First-principles data

With LDA, we obtain for InSb2O4Br in P4/mmm (remark: doubtful: it includes the strain energy of another functional's geometry) a formation enthalpy of -1.62 eV atom⁻¹. With GGA-PBEsol, we obtain for tetragonal La₂C in P4/mmm, no. 123 a formation enthalpy of 0.08 eV atom⁻¹. With r²SCAN, we obtain for tetragonal SrRuFeB₂ in I4̄m2, no. 119 a formation enthalpy of -0.28 eV atom⁻¹. With GGA-PBEsol, we obtain for orthorhombic RhGaS in Pmn2₁, no. 31 a formation enthalpy of -0.57 eV atom⁻¹.